compound & case & theory & remark & result \\
\hline
melt-quenched amorphous InGaZnO$_4$ (quench rate 3 K/ps) & hydroxyl's O at interstitial H (charge +1) & LAK with a full core hole on r2SCAN geometries & such values missed their lab check; a learned potential made the glass; most sites include a lasting rearrangement of the glass & centre of gravity of the oxygen K-edge X-ray absorption from 528 to 548 eV, with 1 eV broadening and the energy scale set by the measured ZnO peak, largest of 15 site values 539.67 eV; site-to-site variation (1σ) in the O K-edge XAS centroid energy across 15 sites 0.25 eV; average defect-induced shift in the oxygen K-edge absorption onset over 15 sites, each referenced to the same atom without the defect 1.88 eV; lowest value over 15 sites of the oxygen K-edge X-ray absorption onset shift, referenced to the same atom without the defect 1.41 eV; O K-edge XANES onset shift vs. the same atom without the defect (max of 15 sites) 2.48 eV; O K-edge onset shift std. dev. (1σ, 15 sites) 0.32 eV \\
amorphous mixed oxide of indium, gallium and zinc in the atomic proportions 2:1:2 & O atom (of those within 4 Å) whose 1s level changes most at an O vacancy (charge +2) & LAK with a full core hole on r2SCAN geometries & such values missed their lab check; a learned potential made the glass; some sites include a lasting rearrangement of the glass & centre of gravity of the oxygen K-edge X-ray absorption from 528 to 548 eV, with 1 eV broadening and the energy scale set by the measured ZnO peak, largest of 16 site values 538.71 eV; site-to-site variation (1σ) in the O K-edge XAS centroid energy across 16 sites 0.22 eV; average defect-induced shift in the oxygen K-edge absorption onset over 16 sites, each referenced to the same atom without the defect -0.32 eV; lowest value over 16 sites of the oxygen K-edge X-ray absorption onset shift, referenced to the same atom without the defect -1.38 eV; O K-edge XANES onset shift vs. the same atom without the defect (max of 16 sites) 0.14 eV; O K-edge onset shift std. dev. (1σ, 16 sites) 0.43 eV \\
In-Zn-O in the amorphous phase (In:Zn at. ratio 1:1) & O atom (of those within 4 Å) whose 1s level changes most at an O vacancy (charge +2) & r2SCAN with half a core hole & such values missed their lab check; a learned potential made the glass; some sites aren't minima in HSE06; some sites include a lasting rearrangement of the glass & centroid of the O K-edge X-ray absorption spectrum between 528 and 548 eV, broadened by 1 eV, aligned to the experimental peak of ZnO and averaged over 16 sites 538.39 eV; O K-edge NEXAFS centroid position over 528–548 eV, lowest among 16 sites, after broadening by 1 eV and aligning to the peak measured for ZnO 537.86 eV; centre of gravity of the oxygen K-edge X-ray absorption from 528 to 548 eV, with 1 eV broadening and the energy scale set by the measured ZnO peak, largest of 16 site values 538.69 eV; site-to-site variation (1σ) in the O K-edge XAS centroid energy across 16 sites 0.23 eV; average centre of mass of the K-edge X-ray absorption spectra of the 6 oxygen atoms bound to 2 In and 2 Zn, taken between 528 and 548 eV with 1 eV broadening on an energy axis calibrated to the measured ZnO peak 538.45 eV; average centre of mass of the K-edge X-ray absorption spectra of the 4 oxygen atoms bound to 3 In and 1 Zn, taken between 528 and 548 eV with 1 eV broadening on an energy axis calibrated to the measured ZnO peak 538.32 eV \\
amorphous mixed oxide of indium, gallium and zinc in the atomic proportions 2:1:1 & O atom (of those within 4 Å) whose 1s level changes most at an O vacancy (charge 0) & LAK with a full core hole on r2SCAN geometries & such values missed their lab check; a learned potential made the glass; some sites may ionize in a larger cell; some sites include a lasting rearrangement of the glass & centroid of the O K-edge X-ray absorption spectrum between 528 and 548 eV, broadened by 1 eV, aligned to the experimental peak of ZnO and averaged over 16 sites 538.46 eV; O K-edge NEXAFS centroid position over 528–548 eV, lowest among 16 sites, after broadening by 1 eV and aligning to the peak measured for ZnO 537.81 eV; centre of gravity of the oxygen K-edge X-ray absorption from 528 to 548 eV, with 1 eV broadening and the energy scale set by the measured ZnO peak, largest of 16 site values 539.03 eV; site-to-site variation (1σ) in the O K-edge XAS centroid energy across 16 sites 0.30 eV; average centre of mass of the K-edge X-ray absorption spectra of the 3 oxygen atoms bound to 2 In and 1 Ga, taken between 528 and 548 eV with 1 eV broadening on an energy axis calibrated to the measured ZnO peak 538.71 eV; average centre of mass of the K-edge X-ray absorption spectra of the 4 oxygen atoms bound to 2 In and 1 Zn, taken between 528 and 548 eV with 1 eV broadening on an energy axis calibrated to the measured ZnO peak 538.34 eV \\
amorphous mixed oxide of indium, gallium and zinc in the atomic proportions 1:2:1 & O atom (of those within 4 Å) whose 1s level changes most at an O vacancy (charge 0) & LAK with a full core hole on r2SCAN geometries & such values missed their lab check; a learned potential made the glass; some sites include a lasting rearrangement of the glass & centroid of the O K-edge X-ray absorption spectrum between 528 and 548 eV, broadened by 1 eV, aligned to the experimental peak of ZnO and averaged over 16 sites 538.59 eV; O K-edge NEXAFS centroid position over 528–548 eV, lowest among 16 sites, after broadening by 1 eV and aligning to the peak measured for ZnO 537.98 eV; centre of gravity of the oxygen K-edge X-ray absorption from 528 to 548 eV, with 1 eV broadening and the energy scale set by the measured ZnO peak, largest of 16 site values 538.99 eV; site-to-site variation (1σ) in the O K-edge XAS centroid energy across 16 sites 0.26 eV; average centre of mass of the K-edge X-ray absorption spectra of the 4 oxygen atoms bound to 2 Ga and 1 Zn, taken between 528 and 548 eV with 1 eV broadening on an energy axis calibrated to the measured ZnO peak 538.79 eV; O K-edge NEXAFS centroid position (528 to 548 eV, broadened by 1 eV, energy axis calibrated on the experimental ZnO peak, mean of the 4 absorbing sites with a first coordination shell of 1 In, 1 Ga and 1 Zn) 538.56 eV \\